DFT results

crystal  symmetry  functional  result
LaTiSbO$_6$  P312  the study of doping limits (r2SCAN, against HSE06's band edges)  E$_{CBM}$ − E$_{pin}$ for n-type doping 1.19 eV; E$_{pin}$(p-type) − E$_{VBM}$ 3.09 eV
AlNbCl8  C2/c  the study of doping limits (r2SCAN+rVV10, against HSE06's band edges)  E$_{CBM}$ − E$_{pin}$ for n-type doping -0.66 eV
Ga$_7$AlSb$_8$  F$\bar{4}$3m  the study of doping limits (r2SCAN+rVV10, against HSE06's band edges)  E$_{CBM}$ − E$_{pin}$ for n-type doping -0.13 eV; E$_{pin}$(p-type) − E$_{VBM}$ -0.78 eV; doping limit (lesser of n-type and p-type) -0.78 eV
HgCdAs$_4$  F222  the study of doping limits (r2SCAN+rVV10, against HSE06's band edges)  E$_{CBM}$ − E$_{pin}$ for n-type doping -0.50 eV
K$_2$Sn$_2$O$_3$  Pmna  the study of doping limits (r2SCAN+rVV10, against HSE06's band edges)  E$_{CBM}$ − E$_{pin}$ for n-type doping -0.10 eV; E$_{pin}$(p-type) − E$_{VBM}$ -0.87 eV
Ca$_{15}$OsO$_{16}$  Cmmm  the study of doping limits (r2SCAN, against HSE06's band edges)  E$_{CBM}$ − E$_{pin}$ for n-type doping 3.67 eV; E$_{pin}$(p-type) − E$_{VBM}$ -0.63 eV
ZnGa3ON3  P1  the study of doping limits (r2SCAN, against HSE06's band edges)  E$_{CBM}$ − E$_{pin}$ for n-type doping 0.12 eV; E$_{pin}$(p-type) − E$_{VBM}$ 2.17 eV
Bi2O3  Pccn  the study of doping limits (r2SCAN, against HSE06's band edges)  E$_{CBM}$ − E$_{pin}$ for n-type doping 0.51 eV; E$_{pin}$(p-type) − E$_{VBM}$ 1.18 eV